Computed values

W_Sn in trigonal Pt1 Se4 Sn1 [No. 164] (1 in 4) was studied in rev-vdW-DF2, where its substitution energy E_sub equals 0.27 eV.

Within MACE-MPA-0 (machine-learned potential), Mg_Zn (site 2 of 2) in hexagonal Ca1 Zn1 [No. 194] (1 in 16) is found to have a substitution energy E_sub of 0.70 eV.

S_O (next to 1 Hf and 1 Zr) in trigonal Ba3 Hf2 O9 Zr1 [No. 164] (1 in 18) was studied in r2SCAN+D3(BJ)-ATM, where its substitution energy E_sub equals 3.66 eV.

Within MACE-MPA-0 (machine-learned potential), Ti_Sn in orthorhombic N1 Sn1 Zr3 [No. 63] (1 in 6) is found to have a substitution energy E_sub of 1.54 eV.